First-principles data

crystal, space group, case, method, remark, result
TaV5Rh2, P-4m2, -, HSE06, -, computed bandgap 0.0 eV
In3Ga2N4As, No. 119, -, PBEsol, -, density of states within about 0.2 eV of the Fermi energy 0.153 states/eV per atom
Ti6PdPt, No. 200, -, revTPSS, -, heat of formation -0.5 eV/atom
Hg2SnGeSb3P, No. 1, pressurized to 4 GPa, PBEsol, -, density of states within about 0.2 eV of the Fermi energy 0.042 states/eV per atom
potassium tetratitanate (K2Ti4O9), No. 12, [010] axis strained uniaxially by +1.2%, r2SCAN, -, average volume per atom 13 Å3/atom
Zr3Ir4Ge4, No. 71, -, PET-OMat-S (machine-learned potential), -, bulk modulus B 183 GPa
YBiC3N6, No. 8, -, LAK, -, optical absorption threshold at 10 per micron 3.048 eV; optical reflectivity at a wavelength of 589 nm 18.91 %; index of refraction n for 589 nm light 2.539; extinction coefficient k at 589 nm 0.000; index of refraction n for 193 nm light 1.990; extinction coefficient k at 193 nm 1.187
PbSnZn2Te4, No. 156, -, HSE06, -, heat of formation -0.4 eV/atom
V2Pd3, No. 139, [110] axis strained uniaxially by +3%, MEAM (force field), -, average volume per atom 15 Å3/atom
MnAg8Cu2, C2/m, -, PET-OMat-S (machine-learned potential), -, heat of formation 0.1 eV/atom
LaZrPd6, No. 123, [100] axis strained uniaxially by +1.5%, PBEsol, -, average volume per atom 17 Å3/atom
HfSn3S6Se2, No. 156, "biaxial ε∥ = -3%, (10-10) plane", LDA, doubtful: the gap is so narrow that the bands may be crossed or inverted, computed smallest direct gap 0.687 eV